Computed values

PBE0-D3(BJ)/SMD//B3LYP-D4 with 12 explicit outer waters gives the ionization of aqueous CH4S to CH3S⁻ and H⁺ (ligand, in any protonation state: methanethiolate) (remark: the method's mean absolute error on like measurements is 1.6 log units; a structure keeps a stray imaginary mode) a −log₁₀ Ka (T = 25 °C) of 7.3.
transition-state theory on r2SCAN+rVV10 gives tricarbonyl(trimethylenemethane)ruthenium adsorbed on a full inhibitor layer of hexafluoroacetylacetone (enol) (bound by Hhfac → C5HO2F6* + ½ H2; 2.7 per nm²), less one molecule per cell, on clean Cu(111) (1.48 nm² cell) (remark: not checked against measurements; the inhibitors move aside, over an unknown barrier; with estimated vibrations) an Arrhenius parameter Ea of molecular desorption at 250 °C of 1.32 eV, a log10(A_des / s⁻¹) for molecular desorption at 250 °C of 17.6, a common logarithm of k_des in s⁻¹ for the molecularly adsorbed species leaving intact at 150 °C of 1.9, a common logarithm of k_des in s⁻¹ for the molecularly adsorbed species leaving intact at 250 °C of 4.9 and a common logarithm of k_des in s⁻¹ for the molecularly adsorbed species leaving intact at 350 °C of 6.9.